First-principles data

clean Si(100) (p(2×2), buckled dimers), one impact of a neutral 25 eV Ar atom, incident at 30° from the normal, on a line that passes 0.69 Å from Si at the top and 1.27 Å from Si 1.4 Å below the top, slab at 0 K, depths below the host's highest atom, negative above it by r²SCAN molecular dynamics (remark: one trajectory, not a mean) -> distance of the incident particle from the nearest target atom 1.2 fs into the simulation 3.75 angstrom, distance of the incident particle from the nearest target atom 7.1 fs into the simulation 3.11 angstrom, distance of the incident particle from the nearest target atom 13.1 fs into the simulation 2.49 angstrom, distance of the incident particle from the nearest target atom 19.2 fs into the simulation 1.93 angstrom, distance of the incident particle from the nearest target atom 26.3 fs into the simulation 1.59 angstrom, distance of the incident particle from the nearest target atom 37.7 fs into the simulation 2.22 angstrom